With DFT-r2SCAN, we obtain for La₂Si₂O₇ [P2₁, monoclinic] a ⟨d⟩ from the Si site to its 6 NNs of 1.912 Å.

Calculations on Si₅Se₅S [Cm, monoclinic] with DFT-PBEsol yield a ⟨d⟩ from the Si site to its 6 NNs of 2.614 Å.

With DFT-r2SCAN, we obtain for Y₄Hf₃Si₃O₁₈ [Cm, monoclinic] a ⟨d⟩ from the Si site to its 6 NNs of 1.879 Å.